First-principles data

Pd14SnTi in P4/mmm, neutral Ti-on-Pd antisite defect (site 3 of 5), 32-atom supercell, elemental reference states | hybrid DFT (HSE06) (remark: doubtful: it includes the strain energy of another functional's geometry) | formation energy: -2.76 eV
Ba5BiSn2 in I4/mcm, neutral Sn vacancy defect, 32-atom supercell, elemental reference states | hybrid DFT (HSE06) (remark: doubtful: it includes the strain energy of another functional's geometry) | formation energy: 2.47 eV
La4Pt3Ni in Pmm2, neutral La vacancy (next to 1 Ni and 6 Pt), 32-atom cell, from the pure elements | r²SCAN+rVV10 (remark: doubtful) | formation energy: 3.28 eV
FeGaMn in I4mm, neutral Fe-on-Mn antisite defect, 27-atom supercell, elemental reference states | DFT-PBEsol (remark: doubtful: the cells may be in different spin or electronic states, so their differences needn't come from the stated change) | formation energy: -0.04 eV
Hf2In3Ti4 in C2/m, neutral Hf-on-Ti antisite defect (next to 1 Hf, 6 In and 5 Ti), 27-atom supercell, elemental reference states | MACE-MPA-0 (machine-learned potential) | formation energy: 0.04 eV
Sc2Bi3SbTe9 in P1, neutral Te vacancy (site 6 of 9), 30-atom cell, from the pure elements | HSE06+D3(BJ) (remark: doubtful: it includes the strain energy of another functional's geometry) | formation energy: 2.60 eV
Cu2STe2Zr in P-1, neutral Zr-on-Cu antisite defect (next to 1 Cu, 2 S, 2 Te and 2 Zr), 24-atom supercell, elemental reference states | hybrid DFT (HSE06) (remark: doubtful: it includes the strain energy of another functional's geometry) | formation energy: -0.04 eV
Ge8Si3Sn in Cm, neutral Si vacancy defect (next to 3 Ge and 1 Si), 24-atom supercell, elemental reference states | DFT (r2SCAN) (remark: doubtful: a label or description may not fit the structure that was computed) | formation energy: 1.77 eV
AlPt4Si3Sr2 in P-4m2, neutral Pt vacancy defect (site 3 of 3), 30-atom supercell, elemental reference states | hybrid DFT (HSE06) (remark: doubtful: it includes the strain energy of another functional's geometry) | formation energy: 2.73 eV
AlBr4 in P-1, neutral Li interstitial defect, 30-atom supercell, elemental reference states | PBEsol+D3 (remark: doubtful: it includes the strain energy of another functional's geometry) | formation energy: -1.80 eV
As2CoZr6 in P31m, neutral Zr vacancy defect (13-fold site), 27-atom supercell, elemental reference states | DFT-PBEsol | formation energy: 3.07 eV
As3Sb3Sc10 in P-62m, neutral Sb interstitial, 32-atom supercell, elemental reference states | DFT-PBEsol | formation energy: -1.43 eV
Co4Ni3Pd in C2/m, neutral Pd vacancy defect, 32-atom supercell, elemental reference states | DFT (r2SCAN) | formation energy: 1.29 eV
Ag4Al3 in Immm, neutral Ag vacancy defect (next to 7 Ag and 5 Al), Ag-rich limit, 35-atom supercell | DFT-PBEsol | formation energy: 0.84 eV
Mo3S7TeTi in P3m1, neutral S vacancy defect (site 5 of 7), 36-atom supercell, elemental reference states | hybrid DFT (HSE06) (remark: doubtful: it includes the strain energy of another functional's geometry) | formation energy: 3.34 eV
NaTi2O4 in Fd-3m, neutral Ti vacancy, 28-atom cell, from the pure elements | BEEF-vdW (remark: doubtful: it includes the strain energy of another functional's geometry) | formation energy: 2.88 eV